Simulation summary

crystal	system	method	isotropic hyperfine parameter a for ¹⁷O [MHz]	anisotropic part b of the ¹⁷O hyperfine interaction (A∥ = a_iso + 2b) [MHz]	¹⁷O quadrupole coupling constant [MHz]	EFG asymmetry parameter η	local spin population from Voronoi analysis [electrons]	spin-up minus spin-down s occupation in the atom's PAW sphere [electrons]
monoclinic HfO2	N_i-Si_Hf complex, charge +2, spin 1/2, about C1 symmetry, nucleus: O with 1 N at 1.32 Å and 3 Hf at 2.26 to 2.74 Å, 1.32 Å from the atom with the most spin	DFT-HSE06	-15.6	-23.6	-13.3	0.30	0.125	0.002